* tetragonal lanthanum platinum zinc silicide (LaPt₂ZnSi) (space group P4/nmm), (100) slab, film thickness 8.4 Å: r2SCAN+SOC electronic DOS in a window of about ±0.2 eV centered on the Fermi energy 0.581 states/eV per atom
* orthorhombic intermetallic Hf₃Ti₂In (space group Cmmm): r2SCAN ΔH_f -0.1 eV atom⁻¹
* orthorhombic yttrium rhodium platinum silicide (YRhPtSi₂) (space group Cmme), Lu incorporated on the Y sublattice, 1 out of 6: HSE06 electronic DOS in a window of about ±0.4 eV centered on the Fermi energy 0.257 states/eV per atom
* ZnNbF6 (space group P312), (11-20) surface, 12.5 Å film: LDA (remark: doubtful) E_vac − E_F 5.2 eV
* monoclinic intermetallic Ir₂Ni₈Zn (space group C2/m): optB88-vdW electronic DOS in a window of about ±0.4 eV centered on the Fermi energy 1.508 states/eV per atom
* orthorhombic K3 Nb1 O2 Se2 (space group Fmm2): r2SCAN ΔH_f -1.9 eV atom⁻¹
* orthorhombic yttrium nickel germanide (YNiGe₂) (space group Cmcm), (100) slab, film thickness 8.1 Å: HSE06 calculated band-gap energy 0.0 eV
* rhombohedral niobium molybdenum oxide (Nb₂Mo₂O₁₁) (space group R3̄m), W incorporated on the Mo sublattice, 1 out of 4: r2SCAN+D3(BJ) (remark: doubtful) substitutional energy -0.6 eV
* tetragonal hafnium tantalum nitride (Hf₄TaN₄) (space group I4/m), (001) slab, film thickness 6.8 Å: HSE06 electronic DOS in a window of about ±0.2 eV centered on the Fermi energy 0.334 states/eV per atom
* monoclinic As1 Sb3 Sn2 Zn2 (space group C2): r2SCAN unit-cell parameter a 13.86 angstrom, b 6.214 angstrom, unit-cell edge length c 6.206 angstrom
* orthorhombic intermetallic TiNiAl₂ (space group Cmcm): PBEsol Debye temperature from elastic wave velocities 529.8 K
* tetragonal yttrium cobalt germanide (YCo₂Ge₂) (space group P4/nmm), (100) slab, film thickness 8.0 Å: r2SCAN electronic DOS in a window of about ±0.2 eV centered on the Fermi energy 0.642 states/eV per atom